When a Zn atom (bonded to 4 O; to 5 O without the defect; 2.30 Å from the defect) at an O vacancy holding one H (charge -1; as H on metal; the missing O was bonded to 1 In, 1 Ga and 2 Zn; nearest metals Ga at 2.0 Å, In at 2.1 Å, Zn at 2.3 Å, Zn at 2.4 Å and In at 3.6 Å) in InGaZnO4 in the amorphous phase is calculated with DFT (r2SCAN) (remark: such values missed their lab check; a learned potential made the glass; it may ionize in a larger cell; metals trap two of the electrons, and in HSE06 such forms are almost never as stable as charge +1; the sign means little, as η is near 1), the nuclear quadrupole coupling constant C_Q of ⁶⁷Zn is -28.6 MHz and the asymmetry η_Q of the quadrupole coupling tensor is 0.95.
When the reaction Si-H + H2 → Si-H + H2 of one molecule with one Si-H bond in a-SiN:H with 20 at.% H (Si44N62H26 model) (one representative bond, length 1.45 Å, reacting Si center with 1 H and 3 N neighbors, departing H with 1 Si) is calculated with r2SCAN+rVV10 (remark: the glass is a bond-switching model), the ΔE_ZPE (free gas + empty glass → pre-reactive complex) is 0.16 eV.